Calculated properties

Calculations on Bi<sub>16</sub>Ge<sub>16</sub>TcTe<sub>47</sub> (P1, No. 1) with r²SCAN+rVV10 yield an enthalpy of formation of -0.1 eV/atom.
Calculations on ScGaO3 (C2/m) with hybrid DFT (HSE06) yield a net spin moment of 0.0 μB/atom.
With band alignment in G0W0 (on r²SCAN's bands), we obtain for the (21-34) surface of Y3InO6 (R-3) an ionisation potential of the most stable crystal face from one-shot GW of 6.82 eV and an electron affinity χ of the lowest-energy surface from G_0W_0 of 1.06 eV.
Calculations on CsCuO (I4/mmm, No. 139) with r²SCAN+rVV10 yield a crystallographic density D<sub>x</sub> of 4.95 g/cc, an energy relative to competing phases of -52 meV per atom and an energy of cohesion of 3.68 eV/atom.